{"compound": "monoclinic Mg1 Si1", "space_group": "P2_1/m", "system": "(0 1 2) surface", "method": "DFT (r2SCAN)", "surface energy σ [J/m²]": 0.74}
{"compound": "Heusler Co2TiSn", "system": "double counting: fixed, bands: r2scan, kelvin: 600", "method": "r2SCAN+DMFT at 600 K with a fixed double counting, paramagnetic", "DMFT gap in the paramagnetic phase [eV]": 0.0, "maximum persistent local magnetic moment along one axis in the paramagnetic state (DMFT) [Bohr magnetons]": 0.46, "maximum instantaneous local moment along a single axis (DMFT) [Bohr magnetons]": 1.56}
{"compound": "beta-aluminum fluoride", "method": "DFT (r2SCAN)", "mass per unit volume [g/cm3]": 2.86, "ΔE vs. competing phases [meV per atom]": 8, "E_coh [eV/atom]": 5.42, "experiment": "AlF3 (R-3c): density 3.18 g/cm³, cohesive energy 5.35 eV per atom (heats of formation)"}
{"compound": "rhombohedral Ba1 O6 Sr1 V1 W1", "space_group": "R-3", "system": "(02-27) surface", "method": "DFT (r2SCAN)", "surface energy σ [J/m²]": 1.07}
{"compound": "Cr2Mn", "space_group": "P-3m1", "system": "(10-11) surface", "method": "r2SCAN+rVV10", "work function φ [eV]": 3.79}
{"compound": "Sr3CaMn2W2O12", "space_group": "P1", "method": "r2SCAN+U", "enthalpy of formation [eV/atom]": -2.78}
{"compound": "tetragonal Cr(OH)Cl2·H2O", "space_group": "I4_1", "method": "a test of r2SCAN+U's magnetic order (no splitting calculated)", "remark": "not an altermagnet", "HSE06-calculated average altermagnetic (AM) splitting of opposite-spin bands [eV]": 0.000}
{"compound": "rhombohedral Ag2 Bi1 I1 O6", "space_group": "R-3", "system": "(01-12) surface", "method": "r2SCAN+rVV10", "ionization potential (IP) [eV]": 6.04}
{"compound": "tetragonal C2 Mn9 Rh9", "space_group": "P4_2/m", "method": "DFT (r2SCAN)", "shear modulus of elasticity [GPa]": 88.4, "Young's modulus E [GPa]": 229}
{"compound": "hexagonal Fe3 Ge1 Mn1 Ta1", "space_group": "P6_3mc", "method": "r2SCAN+rVV10", "mass per unit volume [g/cm3]": 10.18, "ΔE vs. competing phases [meV per atom]": -30, "E_coh [eV/atom]": 5.32, "total DOS at the Fermi energy [per eV per atom]": 0.41}
{"compound": "BaGe2VO6", "space_group": "C2/c", "method": "r2SCAN+U", "shear modulus of elasticity [GPa]": 49, "Young's modulus E [GPa]": 127}
{"compound": "trigonal ordered Zr0.5Ti1.5Mn3Co", "space_group": "P3m1", "system": "(01-13) surface", "method": "DFT (r2SCAN)", "surface energy σ [J/m²]": 2.09}
{"compound": "NaTlTa2O6", "space_group": "Pnma", "method": "r2SCANh", "atomic volume [Å3/atom]": 14.6}
{"compound": "cubic Mn12 N5 Ti12", "space_group": "F-43m", "method": "DFT (PBEsol)", "mass per unit volume [g/cm3]": 6.49, "ΔE vs. competing phases [meV per atom]": 76, "total DOS at the Fermi energy [per eV per atom]": 0.52}
{"compound": "tetragonal OsB (osmium monoboride)", "space_group": "I4_1md", "method": "derived from r2SCAN and from the RPA on formation and cohesion (on r2SCAN's orbitals)", "discrepancy in energy of formation between the random-phase approximation and the exchange-correlation functional [eV/atom]": 0.04}
{"compound": "tetragonal O10 Rh3 V2", "space_group": "P4_2/mnm", "method": "r2SCAN+rVV10", "net magnetic moment μ [μB/atom]": 0.00}